[PBEsol + transition-state theory with r²SCAN vibrations] ZrSi (Cmcm), off-stoichiometric, +0.2 at.% Zr (remark: the same calculation in r2SCAN missed its lab check on diffusion in compounds; a lower path may exist): E_a(Zr, ∥ c, 300 °C) for net transport, non-tracer = 2.53 eV, lg D of Zr parallel to c at 100 °C, mass-transport diffusivity rather than tracer diffusivity, D in cm² s⁻¹ = -38.0, lg D of Zr parallel to c at 300 °C, mass-transport diffusivity rather than tracer diffusivity, D in cm² s⁻¹ = -26.0, lg D of Zr parallel to c at 400 °C, mass-transport diffusivity rather than tracer diffusivity, D in cm² s⁻¹ = -22.7
[rev-vdW-DF2] CH3C(O)CHC(CH2)O adsorbed on Ru(0001): nearest-neighbour C_ads–Ru_surf distance = 2.18 angstrom, nearest-neighbour O_ads–Ru_surf distance = 2.06 angstrom, maximum C–C bond distance in the adsorbate = 1.50 angstrom, longest C-O bond length in the adsorbate = 1.33 angstrom
[ωB97M-V/SMD//B3LYP-D4 with no outer waters] aqueous [MoO2(C2O4)(OH)(H2O)]⁻ ion, distorted octahedral, singlet, ligand bound by 2 carboxyl O; ligand, in any protonation state: oxalate: HOMO eigenvalue = -10.136 eV, lowest unoccupied MO energy (orbital may be spatially diffuse) = -0.044 eV, ΔG_solv (implicit solvent) = -278.2 kJ mol⁻¹, electric dipole moment with respect to the center of mass = 10.39 D
[rev-vdW-DF2] single Mo-for-Rh substitution 0.8 Å deep in Si-terminated RhSi(011) (MnP prototype), crystal axes b, a, c in order of increasing length: vertical position of Mo above the clean surface's outermost atoms = -0.75 angstrom, displacement Δr of Mo from its nominal lattice site = 0.04 angstrom, Mo–Si nearest-neighbour distance = 2.44 angstrom, Mo–Rh nearest-neighbour distance = 2.82 angstrom, net Bader charge of Mo = 0.28 e, max. host atom displacement = 0.15 angstrom